| Compound | System | Method | Remark | Result |
|---|---|---|---|---|
| a shorted capacitor of polar (Pca21) Hf0.5Zr0.5O2 (001) between B-ended TiB2(0001) electrodes | 8 cation planes thick, ordered alloy, AlB2-type TiB2 strained to fit the film, abrupt single-domain model, polarization counted from cubic fluorite | PBEsol with a finer k-mesh on r2SCAN+rVV10 geometries | the same calculation in HSE06 missed its lab check | electron barrier (interface that the polarization points away from) 1.83 eV; electron barrier (interface that the polarization points toward) 2.43 eV; hole barrier (interface that the polarization points away from) 2.27 eV; hole barrier (interface that the polarization points toward) 1.67 eV |
| polar orthorhombic (Pca21) ZrO2 with La on 6.25% of the cation sites and Nb on 6.25% of the cation sites | (001) film at 0% biaxial strain, one quasi-random Zr28La2Nb2O64 cell, single domain, axis 1 the long one and 3 along the polarization as counted from fluorite | DFT (LDA) | not checked against measurements | piezoelectric constant e33 -2.04 C/m²; piezoelectric constant e31 -1.41 C/m²; piezoelectric constant e32 -1.67 C/m²; piezoelectric constant e15 -0.18 C/m²; piezoelectric constant e24 0.87 C/m² |
| wurtzite-structure AlN with 33.3% of its cation sites occupied by Y | (0001)-oriented film at +1% biaxial strain, single Al₃₂Y₁₆N₄₈ special quasirandom structure | r2SCAN+rVV10 | - | mean Bader charge of Al 2.48 e; mean Bader charge of Y 1.96 e; mean Bader charge of N -2.31 e |
| the reactant complex of the gas-phase reaction Al(CH3CH(CH3)O)(CH3)2 + cyclo[CH2SiH2CH2SiH2] → Al(CH2SiH2CH2SiH2CH3)(CH3CH(CH3)O)(CH3) | singlet; second reactant: a molecular model of a carbosilane ring of two Si; surface modeled: a low-k organosilicate | PBE0-D3(BJ)//ωB97X-D3(BJ) | not checked against measurements | enthalpy at 298 K relative to the separated reactants -29.6 kJ/mol |